DFT results

| formula | symmetry | system | functional | remark | result |
|---|---|---|---|---|---|
| wurtzite aluminum nitride | P63mc | Be–B defect pair (Be_Al–B_Al), charge -1, atom: N with 1 B at 1.62 Å, 2 Al at 1.91 Å and 1 Be at 1.98 Å, 1.6 Å from the defect | PBEsol ΔSCF on r2SCAN geometries | such values missed their lab check | N 1s XPS chemical shift relative to the defect-free host -0.65 eV |
| diamond-cubic Ge | Fd-3m | interstitial Ti, at the measured lattice, charge +1, spin 3/2, about Td symmetry, nucleus: Ti with 10 Ge at 2.57 to 2.88 Å, part of the defect and with the most spin | DD-PBE0 on HSE06 geometries | - | Voronoi spin population of the atom 1.667 electrons |
| Si(CH3)3(OC(CH3)(CHC(CH3)(O)))/Pt(111) adsorption system | - | - | optB88-vdW//rev-vdW-DF2 | the same calculation in rev-vdW-DF2 missed its lab check on binding energies | harmonic ΔG_ads at 200 °C, 10 Pa -0.34 eV; harmonic ΔG_ads at 300 °C, 10 Pa -0.01 eV; harmonic ΔG_ads at 400 °C, 10 Pa 0.31 eV |
| reaction RhO(EtCp)* → RhO* + (EtCp)* on Rh(100) | - | - | RPBE//rev-vdW-DF2 | a bond is so stretched that an adsorbate may be little more than its pieces; further bonds break past the saddle | energy barrier for the surface reaction from the adsorbed initial state 0.57 eV |
| amorphous In-Zn-O with In:Zn = 5:1 | - | O atom (bonded to 2 In and 2 Zn; 3.30 Å from the defect) at an O vacancy holding one H (charge +1; as H on metal; the missing O was bonded to 2 In and 2 Zn; nearest metals Zn at 1.9 Å, In at 2.2 Å, In at 2.3 Å, Zn at 2.7 Å and In at 3.8 Å) | r2SCAN | not checked against measurements; a learned potential made the glass; without the cell's charged background, about 0.2 eV higher per unit of positive charge; with the core hole its sign may differ | initial-state contribution to the O 1s binding energy shift from the average over O atoms in the defect-free film 0.02 eV; initial-state ΔBE(O 1s) vs. the same atom without the defect 0.06 eV |
| amorphous In-Zn oxide (In:Zn = 2:1) | - | O atom (bonded to 1 In and 2 Zn at 1.91 to 2.14 Å), defect-free, quenched sample 3 | r2SCAN with semicore states | such values missed their lab check; a learned potential made the glass | C_Q(¹⁷O) 2.41 MHz |
| the reaction Co(iPr-amd)2(g) + 17/10 SiH4(g) → Co(s) + 17/10 SiH3N(C(CH3)(NCH(CH3)2))(CH(CH3)2)(g) + 1/4 CH3CH2CH3(g) + 3/5 HCN(g) + 21/20 CH4(g) | - | iPr-amd: N,N'-diisopropylacetamidinate | optB88-vdW//rev-vdW-DF2 | this method missed its lab check, putting depositions too far uphill | reaction energy from total electronic energies -1.87 eV; thermodynamic driving force as ΔG of reaction at 200 °C, each gas at 1 bar -2.63 eV; thermodynamic driving force as ΔG of reaction at 300 °C, each gas at 1 bar -2.80 eV; thermodynamic driving force as ΔG of reaction at 400 °C, each gas at 1 bar -2.96 eV |
| amorphous In-Ga-Zn-O (In:Ga:Zn = 3:2:1) | - | O atom (bonded to 3 In and 1 Ga; 2.65 Å from the defect) at interstitial H (charge -1; as H on metal; nearest metals Ga at 1.6 Å, Ga at 2.9 Å, In at 3.0 Å, Zn at 3.5 Å and Ga at 3.5 Å) | r2SCAN | not checked against measurements; a learned potential made the glass; usually not the lowest form at this charge; without the cell's charged background, about 0.2 eV higher per unit of positive charge; with the core hole its sign may differ | initial-state contribution to the O 1s binding energy shift from the average over O atoms in the defect-free film -0.28 eV; initial-state ΔBE(O 1s) vs. the same atom without the defect -0.21 eV |